| compound | space group | case | functional | remark | result |
|---|---|---|---|---|---|
| Hf$_{3}$Pb$_{2}$CaO$_{9}$ | Cmmm | - | DFT (r2SCAN) | - | formation energy -3.1 eV/atom |
| LuGaB2O6 | R-3 | - | DFT (PBEsol) | without LO-TO splitting | highest zone-center phonon 1226 cm-1 |
| Sr2Zn4GeSi3 | P-4m2 | +1% biaxial strain in the (001) plane | DFT (r2SCAN) | - | strain normal to the (001) plane -0.547 % |
| Dy3Ag3Si2Ge | P-62m | - | PBEsol+U | - | magnetic moment 1.7 μB/atom |
| ordered Sc$_{2}$Se$_{1.5}$Te$_{1.5}$ | R$\bar{3}$m | - | r2SCAN+D3(BJ) | - | calculated band gap 0.6 eV |
| PbMn$_{2}$ | P$\bar{6}$2m | - | MACE-MPA-0 (machine-learned potential) | without LO-TO splitting | highest zone-center phonon 183 cm-1 |
| SnNi$_{2}$Sb | P$\bar{6}$m2 | - | DFT (PBEsol) | - | formation energy -0.3 eV/atom |
| NiSiP2 | Ima2 | - | DFT (r2SCAN) | - | volume 17 Å³/atom |
| Pb$_{3}$MgS$_{3}$Se | R3m | - | AM05 | - | calculated smallest direct gap 0.565 eV |
| ordered Tl$_{2}$Se$_{2.5}$Te$_{0.5}$ | I4/m | at a pressure of 0.5 GPa | vdW-DF | - | calculated band gap 0.0 eV |
| Cu$_{2}$SO$_{3}$ | P2$_{1}$/c | (010)-plane biaxial strain: -0.8% | DFT (PBEsol) | - | volume 11 Å³/atom |
| La3Pd2Ge4 | C2/m | +1% uniaxial strain along [010] | DFT (PBEsol) | - | density of states within about 0.2 eV of the Fermi level 0.546 states/eV per atom; energy relative to the unstrained cell 0.680 meV/atom; uniaxial stress, positive in tension 1.061 GPa |
| TlYbS2 | P63/mmc | - | MS2 | - | electron effective mass 0.39 m_e |
| SrBF5 | Pmn21 | - | DFT (PBEsol) | doubtful | hole mass (harmonic mean over directions) 8.423 m_e |
| MoZr$_{4}$N$_{4}$ | I4/m | (001)-plane biaxial strain: -0.75% | DFT (r2SCAN) | - | density of states within about 0.2 eV of the Fermi level 0.189 states/eV per atom; energy relative to the unstrained cell 2.820 meV/atom; mean in-plane stress, positive in tension -4.636 GPa |
| CoIrZrHf | F$\bar{4}$3m | - | DFT (r2SCAN) | not the ground state | formation energy -0.7 eV/atom |
| CrRuIrGa | R3m | -2% uniaxial strain along [1-100] | DFT (PBEsol) | doubtful: the result may have an error that comes from the set-up or the analysis | largest spin moment on one atom 2.147 μB |
| AlSnMg$_{6}$ | P4/mmm | - | LAK | - | density of states within about 0.2 eV of the Fermi level 0.396 states/eV per atom |
| ZnCaBaSe$_{3}$ | Cm | - | DFT (r2SCAN) | - | formation energy -1.7 eV/atom |
| Al$_{3}$GaP$_{2}$Sb$_{2}$ | Amm2 | uniaxial strain ∥ [001]: -1% | DFT (PBEsol) | - | electron effective mass 0.13 m_e |
| InCr$_{4}$Mo | F$\bar{4}$3m | - | DFT (PBEsol) | - | formation energy 0.1 eV/atom |
| C$_{2}$H$_{4}$FNS | P$\bar{1}$ | - | HSE06+D3 | - | calculated band gap 4.0 eV |
| Cu$_{3}$BeS$_{4}$ | P$\bar{4}$3m | - | HSE03+SOC | - | Poisson's ratio (Hill average) 0.332; longitudinal speed of sound in a polycrystal 5.647 km/s; transverse speed of sound in a polycrystal 2.835 km/s; elastic Debye temperature 370.4 K |
| VCrIr6 | P4/mmm | - | DFT (LDA) | - | formation energy -0.3 eV/atom |